Computed values

compound, space group, case, method, remark, result
"hydrogen-terminated Si(001)-2×1 surface, in-plane strain −1.5% (positive = tensile)", -, "reaction PH3(g) + H* → PH2* + H2(g) (exchange with a surface group; the two bonds swap partners) at a surface Si atom, 2.29 nm² cell", transition-state theory on ωB97M-V//r2SCAN+rVV10 with a CCSD(T) cluster correction, not checked against measurements, log10 of the rate in s⁻¹ per unoccupied site for gas-phase reactant at 1 Torr crossing the barrier at 400 °C -14.3; log10 of the rate in s⁻¹ per unoccupied site for gas-phase reactant at 1 Torr crossing the barrier at 600 °C -10.3; log10 of the rate in s⁻¹ per unoccupied site for gas-phase reactant at 1 Torr crossing the barrier at 800 °C -7.7; log10 of the rate in s⁻¹ per unoccupied site for gas-phase reactant at 1 Torr crossing the barrier at 1000 °C -6.0; log10(k/s⁻¹) from the adsorbed state at 400 °C -6.5
"free-standing wz-AlN(101̄0) (bulk space group P6_3mc, thickness of 6 cation layers)", -, "2×1 cell, with 4 H2O taken up on each face per 31 Å² cell", one-shot HSE06 on r2SCAN+rVV10 orbitals and geometries, not checked against measurements; sensitive to the arrangement of H; the k-mesh can miss a band edge, VBM depth below the mean vacuum level of the two faces 6.57 eV; electron affinity averaged over both surfaces 1.92 eV; calculated energy gap (counting any surface states) 4.7 eV
low-density a-InGaZnO₄ (ρ = 5.24 g/cm³), -, "Zn atom (bonded to 4 O at 1.89 to 2.02 Å), defect-free, quenched sample 3", r2SCAN with semicore states, such values missed their lab check; a learned potential made the glass, nuclear quadrupole coupling constant C_Q of ⁶⁷Zn 22.2 MHz
alpha-quartz SiO₂, No. 154, "complex formed by carbon incorporated on the oxygen sublattice and nitrogen incorporated on the oxygen sublattice (C_O–N_O), charge 0, spin 1/2, about C1 symmetry, nucleus: Si with 4 O at 1.61 Å, 4.4 Å from the atom with the most spin", r2SCAN on HSE06 geometries, -, site spin magnetisation (Voronoi-cell integration) 0.002 electrons
fourth intermediate in the aqueous cleavage of the Si-N bond of Si(NH2)2F-NHSiH3 (a cluster model of silicon nitride) by acetic acid, -, "3 further explicit waters, etchant at 1 mol/L, associative path; at this point: adduct", B3LYP-D4/C-PCM, -, Si-N bond distance (bond to the leaving group) 1.803 angstrom
interstitial O₂ in amorphous InGaZnO_x (In:Ga:Zn = 4:2:3), -, "at a site beside a void where it rests at charge -1 as a superoxide ion, with O bonded to Zn at 2.10 Å, Zn at 2.17 Å, and O bonded to Zn at 2.05 Å, Zn at 2.48 Å, Fermi level at the conduction band minimum, against O2 gas", HSE06 (relaxed in HSE06), "a learned potential made the glass; not checked against measurements, and a related check on crystals missed; without dispersion; one site in one model; includes a lasting rearrangement of the glass", formation energy in charge state -1 0.67 eV
HfSiTe, P4/nmm, r2SCAN structure, r2SCAN+SOC + Boltzmann transport with a constant relaxation time, "the same calculation in r2SCAN missed its lab check on Hall coefficients for a constant mean free path; without dispersion, so weakly bound layers or chains may lie too far apart; so anisotropic that a polycrystal's value can lie far from the mean", "ordinary low-field Hall coefficient RH for B ∥ a at 295 K (negative for electrons) -1.89 ×10⁻¹⁰ m³/C; ordinary Hall coefficient R0 in the low-field limit (T = 295 K, H ∥ c, negative for electrons) 1.10 ×10⁻¹⁰ m³/C; 295 K ordinary Hall coeff. (low field, avg. over directions, − for electrons, + for holes) -0.895 ×10⁻¹⁰ m³/C"
bare Ru(0001), -, "reaction Ru(EtCp)2 → C14H17Ru* + H* (by C-H scission; Ru(EtCp)2 = bis(ethylcyclopentadienyl)ruthenium), 1.01 nm² cell, gas at 10 Pa", transition-state theory on rev-vdW-DF2//r2SCAN+rVV10, this method missed its lab check on sticking probabilities; a higher saddle may lie on the way; crowded by its periodic images, "log kb (base 10, backward reaction, s⁻¹) at 250 °C 8.1; log10 of the reaction probability per surface collision at 250 °C 0.0"
"TiN(111), with a full layer of O in the places of the next N, and H on one O in three versus methylated amorphous SiO2 (a model of SiOCH), with 2.8 Si-CH3 and 1.4 OH per nm²", -, "initial uptake of bis(ethylcyclopentadienyl)ruthenium after the inhibitor acetic acid (100 Pa; a layer with a one-molecule gap in each cell wherever it stays, which leaves SiOCH with none), precursor at 10 Pa", transition-state theory on optB88-vdW//r2SCAN+rVV10 (no better than guessing on published processes), "r2SCAN+rVV10 missed its lab check on sticking probabilities; first steps on ideal surfaces, not a film's selectivity; one patch of a glass that a learned potential made; the limits are for a further step that takes 1 s or no time; the slab may have a lower form; this approach missed its lab check on selectivity; uptake on SiOCH may be too high; uptake on oxidised TiN is rough", lower-bound estimate of the decadic logarithm of the uptake-rate ratio of oxidised TiN to SiOCH at 150 °C 2.2; upper bound on log10(rox-TiN/r_SiOCH) at 150 °C 18.1
NaZnSb, P4/nmm, r2SCAN structure, r2SCAN+SOC + Boltzmann transport with a constant relaxation time, "the same calculation in r2SCAN missed its lab check on Hall coefficients for a constant mean free path; its Fermi surface is small, so slight doping could change this greatly; it has a gap, or nearly one, in some functional, so may be no metal; so anisotropic that a polycrystal's value can lie far from the mean", "ordinary low-field Hall coefficient RH for B ∥ a at 295 K (negative for electrons) 97.7 ×10⁻¹⁰ m³/C; ordinary Hall coefficient R0 in the low-field limit (T = 295 K, H ∥ c, negative for electrons) -164 ×10⁻¹⁰ m³/C; 295 K ordinary Hall coeff. (low field, avg. over directions, − for electrons, + for holes) 10.3 ×10⁻¹⁰ m³/C"
Ru(0001)/a-RuO₂/Ru(0001) sandwich with a roughly 7 Å melt-quenched RuO₂ layer between hcp Ru electrodes, -, "the lowest in energy of 3 small samples, listed from the bottom up, close-packed rows parallel", r2SCAN meta-GGA, a learned potential made the glass; the film has reacted with the leads, "q_Bader(Ru), interlayer average 1.25 e; q_Bader(O), interlayer average -0.95 e"
non-crystalline In-Ga oxide of metal composition In:Ga = 1:1, -, "O atom (bonded to 3 Ga; 3.28 Å from the defect) at interstitial H (charge -1; as a hydroxyl; nearest metals In at 2.4 Å, Ga at 2.5 Å, In at 2.5 Å, In at 2.7 Å and Ga at 3.0 Å)", HSE06 on r2SCAN geometries, "such values missed their lab check; a learned potential made the glass; metals trap two of the electrons, and in HSE06 such forms are almost never as stable as charge +1; includes a lasting rearrangement of the glass", ¹⁷O quadrupole coupling constant (C_Q) 5.67 MHz
"reactant-side complex in the vapor-phase reaction between Si(CH₃)₃(OCH₃) and SiF(OH)(OSiH₃)₂ (product Si(CH₃)₃(OSiF(OSiH₃)₂), byproduct CH₃OH)", -, singlet; second reactant: a molecular model of a silanol beside a fluoride; surface modeled: silica, ωB97M-V//ωB97X-D3(BJ), not checked against measurements, relative enthalpy at 298 K (vs. separated reactants) -40.1 kJ/mol
the gas-phase reaction CH2CHOH → CH2CHO + H, -, -, a collision-limit estimate on ωB97M-V//PBE0-D3(BJ) with Lindemann falloff, not checked against measurements, "log k upper limit (base 10, k in s⁻¹) at 300 °C and 100 Pa N₂ -16.2"
clean W(110) surface, -, "reaction Hf(NMe2)4 → C8H23HfN4* + H* (by C-H scission; Hf(NMe2)4 = tetrakis(dimethylamido)hafnium) at a full inhibitor layer of hexamethyldisilazane (bound by SiMe3(NHSiMe3) → Si2C6H18N* + ½ H2; 2.0 per nm²), less one molecule per cell,, 1.48 nm² cell", r2SCAN+rVV10, other bonds change too, transition-state Bader charge of the reacting W atom 0.16 e; transition-state Bader charge of the reacting C atom 0.12 e; transition-state Bader charge of the reacting H atom -0.18 e
otherwise clean GaAs(111)A-2×2, -, "reaction CH3* + H* → CH4(g) (recombinative desorption) at two bonded surface atoms (Ga-CH3 and As-H), 1.66 nm² cell", HSE06-D3(BJ)//r2SCAN+rVV10, not checked against measurements, "net reaction energy to the desorbed, separated products -0.41 eV; reaction energy, final state = products on the surface before desorption -0.58 eV; product desorption energy 0.17 eV"
decomposition of surface-bound CH₃CH₂CH₂CH₂ to surface-bound CH₃CH₂CHCH₂ and hydrogen adatom on Rh(111), -, -, RPBE//rev-vdW-DF2, not checked against measurements, ΔrE for separately adsorbed species -0.13 eV
Ta, No. 229, "magnesium replacing tantalum at the pure screw (1/2)⟨111⟩ dislocation, Burgers vector 1/2⟨111⟩, line along ⟨111⟩, one defect per 8.5 Å of line", DFT (PBEsol), -, shortest bond length of Mg at the dislocation core 2.82 angstrom; Löwdin charge on Mg at the dislocation core 1.20 e; distance from the dislocation core center to the most stable site 3.0 angstrom; ΔV/V (Voronoi) of its most favorable site in the clean core 0.6 %
bimolecular gas-phase addition step SiH₄ + MoO₂F₂ → MoO(SiH₃)(OH)F₂, -, -, r2SCAN-D4//ωB97X-D3(BJ), not checked against measurements, activation enthalpy at 298 K relative to the separated reactants on the singlet surface 150.8 kJ/mol
Si3Ge (P-4m2) with Bi on 4.17% of the Si sites (1.5×10²¹ cm⁻³), -, "ordered alloy, periodic array of neutral dopants, site beside 2 Si and 2 Ge, at the undoped r2SCAN lattice, site symmetry mm2, no spin-orbit coupling", r2SCAN meta-GGA, "not checked against measurements; another form is close in energy, and other methods may prefer it", "VBM energy of the doped crystal relative to the pristine VBM, after alignment at the host cores -0.052 eV; retained spectral weight at the valence band maximum (VBM) 95 %; Bi share of the VB edge 6.2 %; ΔE_CBM (doped minus undoped, host cores aligned) -0.060 eV; retained spectral weight at the conduction band minimum (CBM) 93 %; Bi contribution to the conduction band minimum 2.4 %"
aqueous [CeF3(H2O)3], -, "distorted octahedral, doublet", B3LYP-D4/C-PCM with no outer waters, -, Ce–F bond distance 2.229 angstrom; shortest Ce–OH2 bond length 2.654 angstrom; longest Ce–OH2 bond length 2.666 angstrom
otherwise H-covered GaN(0001) surface at +1.5% biaxial in-plane strain, -, "reaction NH3(g) + CH3* → NH2* + CH4(g) (exchange with a surface group; the molecule's H atom bonds to the surface group's C atom, and the rest of the molecule stays on the surface) at a surface Ga atom, H on three top atoms in four, a neighbouring Ga bears H, 1.08 nm² cell", RPBE//r2SCAN+rVV10, not checked against measurements, ΔE‡ (from the adsorbed state) 1.49 eV; saddle-point energy relative to the separated reactants 0.36 eV; ΔE‡_rev (adsorbed products) 0.40 eV
CsCl-type IrAl(110) with an ordered adlayer of one O atom per primitive surface cell, -, primitive surface cell, r2SCAN + Boltzmann transport, this method missed its lab check on pure metals; the layer's order was imposed; the layer has no moiré or disorder to scatter from, "fraction of drift momentum lost in surface scattering, 1 - p (0 if specular) 0.364; Δρ·d per surface, thick-film limit, averaged over current directions 15.82 μΩ cm nm; excess resistivity × film thickness per surface, thick-film limit, for current flow along [001] 1.40 μΩ cm nm; excess resistivity × film thickness per surface, thick-film limit, for current flow along [11̄0] 29.84 μΩ cm nm"
(1̄11) twin boundary in m-ZrO₂, -, -, HSE06 hybrid DFT, not checked against measurements; may depend on the cell's size, ideal work of separation 1.21 J/m^2